Simulation summary

m-hafnium(IV) oxide, substitutional Co on the Hf site (Co_Hf), charge 0, spin 5/2, about C1 symmetry, nucleus: O with 1 Co at 1.85 Å and 2 Hf at 2.09 to 2.16 Å, 1.85 Å from the atom with the most spin by HSE06 (remark: a lower, rearranged state exists) -> oxygen-17 hyperfine interaction tensor eigenvalue closest to zero -10.6 MHz, ¹⁷O principal hyperfine coupling constant (middle by magnitude) -20.6 MHz, ¹⁷O principal hyperfine coupling constant (largest in magnitude) -22.4 MHz, A_iso^core(¹⁷O) 8.66 MHz
α-quartz silicon(IV) oxide, As–Mg complex (As_Si–Mg_Si), charge 0, spin 1/2, about C1 symmetry, nucleus: O with 1 Si at 1.61 Å and 1 Mg at 1.90 Å, with the most spin by HSE06 (remark: HSE06, which gave the structure, may spread the hole too far) -> oxygen-17 hyperfine interaction tensor eigenvalue closest to zero 53.8 MHz, ¹⁷O principal hyperfine coupling constant (middle by magnitude) 55.3 MHz, ¹⁷O principal hyperfine coupling constant (largest in magnitude) -212 MHz, A_iso^core(¹⁷O) 74.5 MHz